Calculated properties

At the HISS level, Si on C's site near the interface of nitrided SiO2 on the polar faces of 4H-SiC (6.4 Å into the 4H-SiC from interface 1, the Si face, (0001), of 4H-SiC against nitrided SiO2, at a site bonded to 4 Si) (remark: one site in one model; the same calculation in HSE06 missed its lab check) shows a thermodynamic transition level ε(+2/+1) relative to the 4H-SiC valence band maximum of 0.00 eV and a thermodynamic transition level ε(+1/0) relative to the 4H-SiC valence band maximum of 0.57 eV.